Simulation summary

[r2SCAN+rVV10] Y-doped polar orthorhombic HfO2 (Pca2₁) with Y on 6.25% of cation sites and charge-compensating vacancies on 1.56% of O sites, -3% biaxial strain relative to the polar phase's (001) plane, lowest-energy orientation for this phase, one Hf30Y2O63 SQS cell (remark: not checked against measurements): calculated band gap (counting any defect levels) = 3.86 eV
[r2SCAN+rVV10] bilayer of H-MoSTe (Te-Mo-S from the bottom) on H-MoSTe (S-Mo-Te from the bottom) in AbA BaB stacking, stacking listed bottom to top, anions in uppercase (remark: not checked against measurements): calculated band gap = 0.99 eV